A15 V3Ir [Pm-3n] by r²SCAN -> formation energy -0.56 eV/atom
CsNaCdS2 [I-4m2] by GGA-PBEsol -> a 4.385 Å, unit-cell parameter c 14.06 Å, crystal density 4.085 g cm⁻³, mean NN distance 2.851 Å
LiHgBiF6 [P3], +1% uniaxial strain along [0001], other dimensions held by HSE -> computed VBM–CBM gap 4.71 eV
HgTe [F-43m], -1.5% uniaxial strain along [110], other dimensions held by r²SCAN -> computed VBM–CBM gap 0.00 eV; vs experiment: unstrained HgTe (F-43m): band gap 0.0 eV (300 K)